DFT results

Calculations on an N atom (bonded to 2 C and W) of intact adsorbed W(NtBu)2(NMe2)2 on pristine Mo(110) (surface coverage 0.65 nm⁻²) with r2SCAN ΔSCF on r2SCAN+rVV10 geometries (remark: its lab check passed, but had no case like this; partly dissociated, with a bond stretched by over 18%; at best metastable, as a reacted form is lower) yield a BE(N 1s) relative to the Fermi edge with single-line experimental calibration of 398.08 eV.